Simulation summary

r2SCAN+rVV10 gives ordered MgTe0.5S0.5 [P3m1] a hole mass (in the ab plane) of 0.71 m_e and a hole mass (along c) of 25 m_e.